Computed values

compound	space group	theory	remark	net moment [μB per atom]
barium diiodide	P-3m1, no. 164	rev-vdW-DF2	-	0.00
Ba2ZnF6	P-3m1, no. 164	DFT (PBE)	-	0.00
Hf2Zr2Al2Si	Cmmm, no. 65	r2SCAN meta-GGA	-	0.00
chalcopyrite AuInTe2	-	r2SCAN+rVV10	-	0.00
SrO	P63/mmc	HSE06 hybrid DFT	-	0.00
YAuIn	F-43m	r2SCAN meta-GGA	-	0.00
RbMgBr3	P63/mmc, no. 194	r2SCAN+rVV10	-	0.00
HfZrTi4	P6/mmm, no. 191	r2SCAN meta-GGA	the magnetic order is undecided	0.12